Computed values

With r²SCAN+rVV10//rev-vdW-DF2, we obtain for H$_{2}$* on I-precovered Ru(0001), 5.9 I nm⁻² (1.02 nm² cell) (remark: the same calculation in rev-vdW-DF2 missed its lab check on clean surfaces) an E$_{ads}$ (negative if bound) of -0.67 eV. Calculations on carbon incorporated on the oxygen sublattice paired with a fluorine interstitial in alpha-quartz SiO$_{2}$ (charge -1, atom: C with 1 F at 1.46 Å and 2 Si at 1.74 Å, part of the defect) with PBEsol ΔSCF on r²SCAN geometries (remark: such values missed their lab check) yield a C 1s core-level binding energy shift relative to substitutional C on the Si site in charge state 0 of -9.60 eV. With HSE06 on r²SCAN geometries, we obtain for an O atom (bonded to 3 In and 1 Zn at 2.03 to 2.30 Å) in a-InGaZnO$_{4}$ model prepared by cooling at 270 K/ps (defect-free, quenched sample 3) (remark: such values missed their lab check; a learned potential made the glass) a nuclear quadrupole coupling constant C_Q of ¹⁷O of -1.73 MHz. With HSE06 on r²SCAN+rVV10 geometries, we obtain for a polar o-phase (Pca21) HfO$_{2}$ (011) film with 8 layers of metal ions and vacuum on both sides (polar axis c, with 2 × (F⁻ added on the positive face and O replaced by F on the negative face) per 37 Å² cell) (remark: not checked against measurements) an E$_{rel}$ of the parent crystal (reference: bulk monoclinic P21/c) of 72.4 meV per cation.